monoclinic NaLi2PbF8 (P2/m) by r2SCAN shifted to the HSE06 gap => zero-frequency electronic refractive index 1.54, ε∞ 2.37, refractive index at 589 nm 1.57, long-wavelength Δn 0.179, 589 nm birefringence 0.232, constringence 19
orthorhombic Na2ReH9 (Pnma) by r2SCAN shifted to the HSE06 gap => zero-frequency electronic refractive index 1.80, ε∞ 3.23, refractive index at 589 nm 1.83, long-wavelength Δn 0.012, 589 nm birefringence 0.013, constringence 38
monoclinic C4H6B12Cs2I12N2 (C2/m) by r2SCAN+rVV10 shifted to the HSE06 gap => zero-frequency electronic refractive index 1.94, ε∞ 3.76, refractive index at 589 nm 1.99, long-wavelength Δn 0.037, 589 nm birefringence 0.038, constringence 25
rhombohedral CrS2 (R3m) by r2SCAN+rVV10 shifted to the HSE06 gap => zero-frequency electronic refractive index 4.03, ε∞ 16.2, refractive index at 589 nm 4.09, long-wavelength Δn 1.477, 589 nm birefringence 1.355, E_onset (direct absorption, α = 1/μm) 1.13 eV